Simulation summary

formula & symmetry & case & method & remark & result \\
\hline
magnesium lead tin selenide (MgPb$_2$SnSe$_4$) & C2/m & - & PBEsol & doubtful: the gap is so narrow that the bands may be inverted & electron effective mass 0.20 m_e \\
Mg$_3$Zn$_3$S$_2$Te$_4$ & P3m1 & - & AK13 & - & directionally averaged hole effective mass (harmonic mean) 0.470 m_e \\
intermetallic CaHfGa & P4/nmm & - & LDA (VWN) & - & average DOS within approximately ±0.2 eV of the Fermi level 0.762 states/eV per atom \\
intermetallic RhCu$_4$Al$_5$ & P4/mmm & - & PBEsol & - & formation energy per atom -0.36 eV atom⁻¹ \\
magnesium germanide (MgGe$_2$) & R-3m & - & LDA (VWN) & - & average DOS within approximately ±0.2 eV of the Fermi level 0.268 states/eV per atom; ⟨v$_F$⟩ 7.926 10⁵ m/s \\
W$_2$CGe & R3m & - & r2SCAN+SOC & - & cell volume per atom 13.2 Å3/atom \\
Al$_2$B$_3$N$_5$ & R3m & -0.75% biaxial strain parallel to (0001) & r²SCAN & - & relative change in the (0001) interplanar spacing 0.176 % \\
Mo2SiP & P4mm & - & HSE12s & - & calculated band gap 0.00 eV \\